DFT results

[TASK] N_O substitutional defect near the Al2O3/Al0.25Ga0.75N(0001) interface, Ga-face (0001) Al0.25Ga0.75N/a-Al2O3 interface 1, site 4.7 Å into the Al2O3, bonded to 3 Al (remark: one site in one model; one charge is only metastable; the glass itself may hold the carrier; includes a wider rearrangement of the stack; the same calculation in HSE06 missed its lab check): energy of the +3/+2 transition level relative to the valence-band edge of Al0.25Ga0.75N = -0.91 eV, energy of the +1/0 transition level relative to the valence-band edge of Al0.25Ga0.75N = -0.26 eV
[DFT-HSE06] an N vacancy near the interface of SiO2 on the polar faces of Al0.25Ga0.75N, 3.9 Å into the Al0.25Ga0.75N from interface 1, the metal face, (0001), of Al0.25Ga0.75N against SiO2, at a site bonded to 2 Al + 2 Ga (remark: one site in one model; a metastable level; includes a wider rearrangement of the stack; not converged with the cell's size; an unsure charge correction; this method missed its lab check): energy of the +3/+2 transition level relative to the valence-band edge of Al0.25Ga0.75N = 0.67 eV, (+3/+2) charge transition level below the CBM of Al0.25Ga0.75N = 3.05 eV, E_t − E_v (+3/+2), a-SiO2 = 1.60 eV, CTL (+3/+2) depth below the a-SiO2 CBM = 5.88 eV
[TASK] V_Ga near the interface of Si3N4 on the polar faces of Al0.25Ga0.75N, 3.2 Å from interface 1 on the Al0.25Ga0.75N side, metal-face Al0.25Ga0.75N(0001) in contact with Si3N4 (remark: one site in one model; the same calculation in HSE06 missed its lab check): energy of the 0/-1 transition level relative to the valence-band edge of Al0.25Ga0.75N = 1.09 eV, energy of the -1/-2 transition level relative to the valence-band edge of Al0.25Ga0.75N = 1.41 eV, energy of the -2/-3 transition level relative to the valence-band edge of Al0.25Ga0.75N = 1.89 eV